Computed values

At the r²SCAN+rVV10 level, SiMe2(NMe2)2 adsorbed on bare β-Ga2O3(010) (coverage 0.73 × 10¹⁴ cm⁻², molecular state) (remark: not checked against measurements; the surface is metastable, as it has a lower form; at best metastable, as a reacted form is lower in r2SCAN+rVV10) shows an adsorption energy (negative if bound) of -2.73 eV.
According to rev-vdW-DF2//r²SCAN+rVV10, SiI4 adsorbed on silanol-terminated α-cristobalite SiO2(101), 4.9 single (non-geminal) silanols per nm² (coverage 0.61 × 10¹⁴ cm⁻², molecular state) (remark: the same calculation in r2SCAN+rVV10 missed its lab check) has an adsorption energy (negative if bound) of -0.54 eV.
According to optB88-vdW//rev-vdW-DF2, MoO2Br/MoSi2(10-11) (hexagonal phase, Si termination) (remark: the same calculation in rev-vdW-DF2 missed its lab check) has an adsorption energy (negative if bound) of -4.83 eV and a formation energy (against Mo(s), HBr(g), H2O(g) and H2(g)) of -3.43 eV.
According to rev-vdW-DF2, Mo(acac)3 adsorbed on Mo(110) (acac: acetylacetonate) (remark: this method missed its lab check) has an adsorption energy (negative if bound) of -6.83 eV and a formation energy (against Mo(s), CH4(g), H2O(g) and H2(g)) of 8.72 eV.
According to HSE06-D3//r²SCAN+rVV10, MeOH adsorbed on bare rutile TiO2(110) (coverage 0.87 per nm², intact) (remark: depends on the slab's thickness) has an adsorption energy (negative if bound) of -1.32 eV.
According to ωB97M-V//r²SCAN+rVV10, PH3 adsorbed on hydroxylated monoclinic HfO2(-111), with 2.3 terminal OH and 2.3 bridging OH per nm² (coverage 0.76 per nm², intact) (remark: not checked against measurements) has an adsorption energy (negative if bound) of -0.80 eV.
According to HSE06-D3//r²SCAN+rVV10, clean p(2×2) Ge(100) with tilted (buckled) surface dimers and adsorbed CO2 (coverage 0.78 × 10¹⁴ cm⁻², molecular state) (remark: the same calculation in r2SCAN+rVV10 missed its lab check) has an adsorption energy (negative if bound) of -0.30 eV.
According to HSE06-D3//r²SCAN+rVV10, RuCp2 adsorbed on amorphous Al2O3 with 7.2 F per nm² (coverage 0.90 × 10¹⁴ cm⁻², molecular state) (remark: not checked against measurements; one small patch, and a learned potential made the glass; the surface is metastable, as it has a lower form) has an adsorption energy (negative if bound) of -1.06 eV.
According to RPBE//rev-vdW-DF2, adsorbed I atom on Si-terminated t-WSi2(112) (remark: the same calculation in rev-vdW-DF2 missed its lab check) has an adsorption energy (negative if bound) of -2.35 eV and a formation energy (against HI(g) and H2(g)) of -1.32 eV.
According to optB88-vdW//rev-vdW-DF2, SiCl3I* on Si-terminated TiSi2(021) (C49 phase, cell with a < c < b) (remark: the same calculation in rev-vdW-DF2 missed its lab check) has an adsorption energy (negative if bound) of -0.55 eV and a formation energy (against HCl(g), SiH4(g), HI(g) and H2(g)) of -3.64 eV.
At the RPBE//rev-vdW-DF2 level, adsorbed atomic F on Al-terminated RuAl(100) precovered with CH3 at 5.6 × 10¹⁴ cm⁻² (surface cell area 1.07 nm²) (remark: the same calculation in rev-vdW-DF2 missed its lab check on clean surfaces) shows an adsorption energy (negative if bound) of -5.04 eV and a change in adsorption energy from the clean surface (positive if weaker) of 0.52 eV.
At the vdW-DF2 level, CH4 on unpassivated, bare Cu(100) (coverage 0.99 × 10¹⁴ cm⁻², molecular state) (remark: the same calculation in r2SCAN+rVV10 missed its lab check) shows an adsorption energy (negative if bound) of -0.12 eV.
At the RPBE//rev-vdW-DF2 level, adsorbed AlI3 on Al/Ir-terminated IrAl(110) (remark: the same calculation in rev-vdW-DF2 missed its lab check) shows an adsorption energy (negative if bound) of -1.97 eV and a formation energy (against Al(s), HI(g) and H2(g)) of -4.64 eV.
According to RPBE-D3//r²SCAN+rVV10, XeF2 adsorbed on β-Si3N4(0001) with 6.0 F and 6.0 NH per nm² (coverage 0.67 per nm², intact) (remark: not checked against measurements; at best metastable, as a reacted form is lower in r2SCAN+rVV10) has an adsorption energy (negative if bound) of -0.34 eV.
According to optB88-vdW//rev-vdW-DF2, SiH4 adsorbed on Rh(111) already carrying 6.0 Cl adatoms per square nanometre (surface cell area 1.01 nm²) (remark: the same calculation in rev-vdW-DF2 missed its lab check on clean surfaces; a pose with a barely broken bond is lower; an adsorbed state may be short-lived; it may split as it lands) has an adsorption energy (negative if bound) of -1.28 eV.
At the r²SCAN+rVV10//rev-vdW-DF2 level, CH3F on CsCl-type RuSi(110) terminated by both Ru and Si (remark: the same calculation in rev-vdW-DF2 missed its lab check) shows an adsorption energy (negative if bound) of -0.31 eV and a formation energy (against CH4(g), HF(g) and H2(g)) of 0.89 eV.